First-principles data

Calculations on perovskite-type CaTiO3 in which lanthanum replaces 1 of the calcium atoms and aluminum replaces 1 of the titanium atoms in 8 formula units (one SQS supercell relaxed to zero stress, P1 symmetry, pseudocubic a ≤ b ≤ c) with PBEsol (remark: not checked against measurements; the perovskite cell's tilts and polarity may come from its cation order) yield an average M–X–M angle between connected octahedra of 155.6 degrees and a largest cell-angle deviation Δθ_max from 90° of 0.7 degrees. With PBEsol, we obtain for Ba5Zr4O13 (Ruddlesden-Popper) (SG C2/c, stress = 0, ideal RP axes a ≤ b) (remark: not checked against measurements; its symmetry isn't settled) an average M–X–M angle between connected octahedra of 173.4 degrees and a largest cell-angle deviation Δθ_max from 90° of 0.1 degrees.